Simulation summary

crystal	symmetry	theory	misfit strain for the best symmetry-preserving match to ZnO(0001) [%]	smallest commensurate supercell area on ZnO(0001) with strain ≤ 2% [Å²]	misfit strain for the best simple symmetry-preserving match to ZnO(0001) [%]	epitaxial strain on ZnO(0001) (best simple match) [%]
Re2Si	P-62m	r2SCAN meta-GGA	6.3	190	6.3	6.3
Ta6CoB2	P-62m	r2SCAN meta-GGA	3.2	118	3.2	3.2
HfRe3CoIr3	P-6m2	r2SCAN meta-GGA	1.9	27	1.9	1.9